First-principles data

With WC, we obtain for the (0 0 1) surface plane of rutile CrO$_2$ (t$_{film}$ = 7.3 Å) an ionization potential of 6.3 eV.
With PBEsol, we obtain for the (1 0 0) surface plane of PtK$_2$H$_4$ in I4/mmm, tetragonal (t$_{film}$ = 14.2 Å) an ionization potential of 5.0 eV.